{"compound": "dissociation of adsorbed CCHCHCHCHC into adsorbed CCHCHCHCC and H on Ir(111)", "method": "harmonic transition-state theory on RPBE//rev-vdW-DF2", "log10 of the forward rate constant in s⁻¹ (200 °C)": 1.8, "log10 of the forward rate constant in s⁻¹ (300 °C)": 4.0, "log10 of the forward rate constant in s⁻¹ (400 °C)": 5.5, "log10 of the backward rate constant in s⁻¹ (300 °C, per site at unit coverages)": 3.0}
{"compound": "reactant complex of the gas-phase reaction CoCp(CO) + C6H5OH → CoH(OC6H5)Cp(CO)", "system": "triplet; second reactant: a molecular model of a phenolic hydroxyl; surface modeled: an oxidised carbon mask, or a resist", "method": "ωB97M-V//ωB97X-D3(BJ)", "remark": "not checked against measurements", "enthalpy at 298 K relative to the separated reactants [kJ/mol]": -30.5}